DFT results

Compound & Space group & System & Functional & Remark & Result \\
\hline
vapor-phase FeI(CO) splitting into neutral FeI and CO fragments & - & - & ωB97M-V//ωB97X-D3(BJ) & not checked against measurements; a ground state's spin is unsure & energy required to break the bond at T = 0 K 1.70 eV \\
non-crystalline In–Ga–Zn oxide with [In]:[Ga]:[Zn] = 1:3:2 & - & O atom (bonded to 2 Ga and 1 Zn; 2.63 Å from the defect) at an O vacancy holding one H (charge +1; as H on metal; the missing O was bonded to 2 Ga and 1 Zn; nearest metals Ga at 1.7 Å, Zn at 1.9 Å, Ga at 2.1 Å, Ga at 2.9 Å and In at 3.5 Å) & LAK on r2SCAN geometries & such values missed their lab check; a learned potential made the glass & ¹⁷O C_Q 4.29 MHz \\
gas-phase ion-pair formation e⁻ + BH(NMe3) → B(NMe3)⁺ + H⁻ + e⁻ & - & - & CCSD(T)//ωB97X-D3(BJ) & not checked against measurements; a ground state's spin is unsure & 0 K thermochemical threshold energy 8.03 eV \\
amorphous Ta$_{2}$O$_{5}$ with 4.7×10¹⁴ OH/cm² & - & reaction O-H* + Ru(EtCp)2 → O-Ru(EtCp)* + EtCpH (Ru(EtCp)2 = bis(ethylcyclopentadienyl)ruthenium) at a full inhibitor layer of acetylacetone (enol) (bound by Hacac + OH* → C5H7O2* + H2O; 3.1 per nm²), less one molecule per cell,, 1.27 nm² supercell, gas pressure 10 Pa & transition-state theory on r2SCAN+rVV10 & not checked against measurements; a lower path may exist; one patch of a glass that a learned potential made; the slab has a lower form; with estimated vibrations & Arrhenius activation energy of the reaction from the adsorbed state at 250 °C 2.35 eV; log10 A (s⁻¹), reaction from the adsorbed state, 250 °C 12.0; log10 of the rate constant from the adsorbed state in s⁻¹ at 250 °C -10.6; log10 of the rate constant of the reverse reaction in s⁻¹ at 250 °C 1.8; log10 of the fraction of impinging molecules that react at 250 °C -19.2 \\
amorphous InGaZnO$_{4}$ (a-InGaZnO$_{4}$) & - & O atom (bonded to 2 In and 2 Zn; 2.99 Å from the defect) at an O vacancy holding one H (charge -1; as H on metal; the missing O was bonded to 2 Ga and 1 Zn; nearest metals In at 2.0 Å, In at 2.1 Å, In at 2.4 Å, Ga at 2.8 Å and Ga at 3.5 Å) & r²SCAN & such values missed their lab check; a learned potential made the glass; it may ionize in a larger cell; metals trap two of the electrons, and in HSE06 such forms are almost never as stable as charge +1 & ¹⁷O C_Q -3.63 MHz; asymmetry η$_{Q}$ of the quadrupole coupling tensor 0.34 \\
Si3H8 adsorbed on Si-terminated CoSi2(111) precovered with 16.1 Si per nm² & - & 1.12 nm² cell & rev-vdW-DF2 & - & Si–H bond distance in the adsorbate 1.50 Å; r(Si–Si) within the adsorbate 2.35 Å \\
clean Ru(0001) & - & bis(diethylamino)silane adsorbed on a full inhibitor layer of aniline (bound by aniline → C6H6N* + ½ H2; 1.9 per nm²), supercell area of 1.57 nm² & rev-vdW-DF2//r2SCAN+rVV10 & not checked against measurements & molecular adsorption energy (negative if bound) -1.91 eV \\
the gas-phase dissociative ionization e⁻ + RuCpEt → RuEt + Cp⁺ + 2 e⁻ & - & - & ωB97M-V//ωB97X-D3(BJ) & not checked against measurements; a species has a lower, rearranged form & 0 K thermochemical threshold energy 12.54 eV \\
Si0.5Ge0.5(100)-(2×1), with one Cl on each dimer atom & - & etch step (*Ge)SiCl3 + *Ge-Cl → *Ge-*Ge + SiCl4(g), where the two that stay were already bonded before the step (SiCl4 leaving, with a neighbour's Cl; once the site has reacted with 2 HCl), at the Si that starts bonded to Cl at 2.03, Cl at 2.03, Cl at 2.04 and Ge at 2.43 Å, whose 2.43 Å bond breaks, 1.22 nm² cell & HSE06-D3(BJ)//r2SCAN+rVV10 & includes the strain of a crowded layer; its k-points omit Γ, so the gap may be too wide; one random arrangement of the alloy & computed gap between the highest occupied and lowest unoccupied levels of the thin slab before reaction, including surface states 2.01 eV; vacuum-aligned HOMO level of the starting slab -6.56 eV; vacuum-aligned LUMO level of the starting slab -4.55 eV; computed HOMO–LUMO gap of the thin slab at the transition state, including surface states 1.60 eV \\
non-crystalline In–Ga–Zn oxide with [In]:[Ga]:[Zn] = 5:1:3 & - & O vacancy (charge +1; the missing O was bonded to 2 In, 1 Ga and 1 Zn; nearest metals Ga at 2.1 Å, In at 2.2 Å, In at 2.5 Å, Zn at 2.5 Å and In at 3.5 Å) & HSE06 on r2SCAN geometries & not checked against measurements; a learned potential made the glass; the structure isn't a minimum in HSE06; it may ionize in a larger cell; this form is never the stable one in HSE06 & standard deviation of the full EPR spectrum due to In, Ga and H hyperfine splittings 96.9 mT; residual In, Ga and H hyperfine-induced ESR width without the dominant nucleus (SD of the full spectrum about its centre) 54.5 mT; participation ratio (PR) of the spin density as a fraction of a roughly 170-atom cell 0.089 \\
reaction of adsorbed MoF$_{6}$ with adsorbed H to give adsorbed MoF$_{5}$ and adsorbed HF on Mo(110) pre-covered with 5.3 H atoms per nm² & - & A = 1.12 nm² & harmonic transition-state theory on optB88-vdW//rev-vdW-DF2 & the same calculation in rev-vdW-DF2 missed its lab check on clean surfaces' barriers; only an estimate, as no saddle converged; may be too fast, as any rise to the separated fragments isn't counted; further bonds break past the saddle & log10 of the forward rate constant in site⁻¹ s⁻¹ at 200 °C and unit coverages 2.9; log10 of the forward rate constant in site⁻¹ s⁻¹ at 300 °C and unit coverages 4.7; log10 of the forward rate constant in site⁻¹ s⁻¹ at 400 °C and unit coverages 6.0 \\
an isolated pair of neutral V and Cs atoms & - & lowest electronic state found, spin-unrestricted & scalar-relativistic Hartree-Fock & unlike r2SCAN's & number of unpaired electrons (n$_{α}$ − n$_{β}$) at r = 0.4 Å 2; number of unpaired electrons (n$_{α}$ − n$_{β}$) at r = 1.3 Å 6; number of unpaired electrons (n$_{α}$ − n$_{β}$) at r = 1.4 Å 6; number of unpaired electrons (n$_{α}$ − n$_{β}$) at r = 1.5 Å 6; number of unpaired electrons (n$_{α}$ − n$_{β}$) at r = 1.6 Å 6; number of unpaired electrons (n$_{α}$ − n$_{β}$) at r = 1.8 Å 6 \\
the gas-phase dissociative ionization e⁻ + CrO2Cl2 → CrO2Cl + Cl⁺ + 2 e⁻ & - & - & CCSD(T)//ωB97X-D3(BJ) & not checked against measurements; some of this molecule's thresholds have a large triples correction; spin-contaminated & 0 K thermochemical threshold energy 16.34 eV \\
substitutional F at a top-layer Al site of the Al-terminated Al$_{3}$Ti(110) surface & - & relaxed F position: off-site & rev-vdW-DF2 & this method missed its lab check on pure metals & substitution energy of F for Al (F referenced to gas-phase HF minus ½ H$_{2}$, Al to solid Al) -0.57 eV; seg. energy (ref. like site at depth 5.4 Å, negative favors this site) -2.57 eV \\
gas-phase dissociation AuMe(PMe3)⁺ → AuMe + PMe3⁺ & - & - & ωB97M-V//ωB97X-D3(BJ) & not checked against measurements & energy change on dissociation at 0 K 2.07 eV \\
aqueous [ZnCl3(OH)]²⁻ & - & tetrahedral, singlet & ωB97M-V/SMD//B3LYP-D4 with 12 explicit outer waters & - & summed IAO partial charge of the outer waters -0.51 e \\
Σ41 (443)[1-10] symmetric tilt grain boundary in CsCl-type RuAl & - & - & RPBE & not checked against measurements & work of separation into two free surfaces 3.64 J/m2 \\
fluorinated m-HfO$_{2}$(-111) slab with F coverage of 18.3 nm⁻² & - & one impact of a neutral 25 eV Ar atom, incident along the normal, aimed at a point 0.1 Å from the highest atom, which is F, on a line that passes 0.08 Å from F 1.8 Å above the top and 0.69 Å from Hf at the top, slab at 0 K, at the moment of the greatest force on the projectile & PBEsol on r2SCAN geometries & not checked against measurements; one trajectory, not a mean & potential energy with respect to the substrate at rest and the projectile at infinite separation 11.57 eV \\
wurtzite AlN doped with 25% B on the cation sites & - & no applied stress, one SQS realization with cell contents Al$_{36}$B$_{12}$N$_{48}$ & r2SCAN+rVV10 & - & average Born effective charge of Al perpendicular to the c axis 2.55 e; mean c-axis Born effective charge of Al 2.75 e; average Born effective charge of B perpendicular to the c axis 2.31 e; mean c-axis Born effective charge of B 2.24 e; average Born effective charge of N perpendicular to the c axis -2.49 e; mean c-axis Born effective charge of N -2.62 e \\
reaction Al(CH3CH(CH2)CH3)(N(CH3)2)* → Al(CH3CH(CH2)CH3)* + N(CH3)2* on Al-terminated γ-TiAl(110) & - & - & r2SCAN+rVV10//rev-vdW-DF2 & this method puts whole depositions too far uphill; the slab's lower magnetic state isn't used & surface reaction energy ΔE, each adsorbate in its own cell 0.24 eV \\
wurtzite AlN & - & nearest-neighbor Ge$_\text{Al}$–Si$_\text{Al}$ pair, lowest-energy configuration for each charge state & DD-r2SCAN & the pair may not be bound; not checked against measurements & ΔV$_{rel}$ (q = +2, E$_{F}$ = E$_{V}$) -2.4 Å3; relaxation volume ΔV$_{rel}$ of the +2 charge state, Fermi energy at the conduction band edge 11.7 Å3; strain derivative of the defect formation energy, dE_f/dε, for biaxial tension in the (001) plane, q = +2, E$_{F}$ at the VBM 271 meV/%; strain sensitivity of the defect formation energy under [100] uniaxial tensile stress, signed minimum over orientations (q = +2, Fermi level at VBM) 96 meV/%; max ∂E$_{form}$/∂ε for [100] uniaxial stress, tension positive, maximum taken over orientations, charge state q = +2, ε$_{F}$ = VBM 97 meV/% \\
gaseous TaBr5 & - & 10 Pa diluted in 100 Pa N$_{2}$ & unimolecular rate theory on r2SCAN-D4//PBE0-D3(BJ) & the same calculation in ωB97M-V missed its lab check on main-group rates & common logarithm of the upper bound to the total one-step unimolecular thermal decomposition rate in s⁻¹ at 100 °C -22.5; common logarithm of the upper bound to the total one-step unimolecular thermal decomposition rate in s⁻¹ at 200 °C -14.1; common logarithm of the upper bound to the total one-step unimolecular thermal decomposition rate in s⁻¹ at 300 °C -8.8; common logarithm of the upper bound to the total one-step unimolecular thermal decomposition rate in s⁻¹ at 400 °C -5.1; conservative (lower-bound) decomposition temperature, total one-step unimolecular rate of 0.01 s⁻¹ 530 °C \\
amorphous SiO$_{2}$ with 4.1×10¹⁴ OH/cm² & - & reaction C3H9Si* + H2 → C3H10Si + H* at a full inhibitor layer of (dimethylamino)trimethylsilane (bound by SiMe3(NMe2) + H* → SiC3H9* + C2H7N; 2.8 per nm²), supercell area of 1.45 nm² & optB88-vdW//r2SCAN+rVV10 & r2SCAN+rVV10 missed its lab check on layers' densities and losses; one patch of a glass that a learned potential made; the slab has a lower form & ΔE‡ (from the adsorbed state) 2.49 eV; TS energy relative to separated reactants 2.44 eV; energy change of reaction from isolated reactants to adsorbed products 0.81 eV; reaction energy including product desorption, relative to the separated reactants 1.40 eV; desorption energy of the gaseous by-product 0.58 eV \\
formation of [In(C$_{5}$HF$_{6}$O$_{2}$)(H$_{2}$O)$_{4}$]²⁺ and 2 H$_{2}$O from [In(H$_{2}$O)$_{6}$]³⁺ and C$_{5}$HF$_{6}$O$_{2}$⁻ in aqueous solution & - & ligand, in any protonation state: hexafluoroacetylacetonate & r2SCAN-D4/SMD//B3LYP-D4 with 12 explicit outer waters & the same calculation in ωB97M-V/SMD missed its lab check; the method's mean absolute error on like measurements is 1.9 log units & log10 of the association constant at 25 °C 4.9 \\
free pair of neutral rhodium and iodine atoms & - & lowest electronic state found, relative to the separated-atom limit & scalar-relativistic LDA & not checked against measurements & interaction energy at a separation of 1.4 Å 41.89 eV; interaction energy at a separation of 1.5 Å 25.11 eV; interaction energy at a separation of 1.6 Å 14.28 eV; interaction energy at a separation of 1.8 Å 2.746 eV; interaction energy at a separation of 2 Å -1.905 eV; interaction energy at a separation of 2.2 Å -3.542 eV \\
the reactant complex of the gas-phase insertion TaCl5 + SiH2 → Ta(SiH2Cl)Cl4 & - & singlet & PW6B95-D3(BJ)//ωB97X-D3(BJ) & not checked against measurements & enthalpy relative to the separated reactants at 298 K -121.5 kJ/mol \\
In$_{4}$Sr & I4/mmm & crystal structure from r2SCAN & r2SCAN + SOC & - & ρ₀λ product along a (constant mean free path approximation) 23.7 ×10⁻¹⁶ Ω m²; (ρ₀λ)_c, constant mean free path 66.3 ×10⁻¹⁶ Ω m²; ρλ product (constant mean free path, from the direction-averaged conductivity) 30.2 ×10⁻¹⁶ Ω m² \\
removal of one oxygen atom from an isolated IrO$_{2}$F molecule to leave IrOF & - & - & B2GP-PLYP-D3(BJ)//ωB97X-D3(BJ) & not checked against measurements & energy required to break the bond at T = 0 K 4.55 eV \\
the gas-phase reaction Si(iBu)(OMe)3 → Si(OMe)3 + iBu & - & - & PBE0-D3(BJ) & - & bond dissociation enthalpy (BDE) at 298 K 376.2 kJ/mol; reaction entropy ΔS$_{r}$ (298 K, 1 bar) 207 J/(mol K) \\
selenium-doped GaAs (F-43m) with a dopant concentration of 6.9×10²⁰ atoms/cm³ (3.12% of the arsenic replaced) & - & periodic dopants in charge state q = 0, undoped lattice parameters from r2SCAN, w/o SOC & r²SCAN & not checked against measurements & position of the L conduction-band minimum relative to E$_{c}$ before doping 0.409 eV; change from undoped to doped in the band-edge-referenced energy of the L conduction valley 0.043 eV \\
In-doped tetragonal (P42/nmc) HfO$_{2}$ with In on 6.25% of cation sites and compensating vacancies on 1.56% of O sites & - & no applied stress, one SQS realization with cell contents Hf$_{30}$In$_{2}$O$_{63}$ & LDA & not checked against measurements; the tetragonal cell is distorted, and is tetragonal only on average & mean high-frequency relative permittivity 5.14 \\
bare NiAl(110) & - & Cl atom (bonded to Al and 2 Ni of the surface) of reacted SiCl4 (split into Cl3Si (on Al and Ni) and Cl (on Al and Ni)), coverage 1.08 per nm² & r2SCAN on r2SCAN+rVV10 geometries & other products may be lower & Bader charge on Cl in the ground state -0.70 e; atoms-in-molecules (AIM) charge on Cl with the core vacancy present and its charge counted -0.13 e; change in adsorbate Bader electron population from the ground state to the core-hole state (overestimates electron transfer) 0.49 \\